First-principles data

Task: estimate the transition-state theory on optB88-vdW//r2SCAN+rVV10 result for tris(methylcyclopentadienyl)yttrium adsorbed on a full inhibitor layer of (dimethylamino)trimethylsilane (bound by SiMe3(NMe2) + H* → SiC3H9* + C2H7N; 2.5 per nm²) on a-HfO$_2$ (6.7 OH/nm²) (surface cell area 1.19 nm²) (remark: not checked against measurements; one patch of a glass that a learned potential made; with estimated vibrations).
Answer: Arrhenius activation energy E$_a$,des for desorption of the intact molecule, T = 250 °C 1.10 eV, common logarithm of k$_{des}$ in s⁻¹ for the molecularly adsorbed species leaving intact at 150 °C 5.1, common logarithm of k$_{des}$ in s⁻¹ for the molecularly adsorbed species leaving intact at 250 °C 7.6 and common logarithm of k$_{des}$ in s⁻¹ for the molecularly adsorbed species leaving intact at 350 °C 9.3

Q: What does optB88-vdW//r2SCAN+rVV10 give for the reaction C2H5S* → C2H5* + S* at a full inhibitor layer of diethyl disulfide (bound by Et2S2 → 2 C2H5S*; 2.8 per nm²) on bare TiN(100) slab (surface cell area 1.78 nm²) (remark: r2SCAN+rVV10 missed its lab check on layers' densities and losses; the products may lie far above their lowest places)?
A: The reaction energy ΔE, products in the adsorbed state is 1.41 eV.